GGA-PBEsol predicts that Ba5 O12 Zr4 [I4/mmm] has a surface energy for the energetically favored orientation and termination of 0.42 J m-2 and a Φ (lowest-energy face, lowest-energy termination) of 2.49 eV.